Calculated properties

- monoclinic Zr2N2O (C2/m, no. 12), (010) slab, film 4.3 angstroms in thickness: r2SCAN+D3(BJ)-ATM electron affinity χ 2.2 eV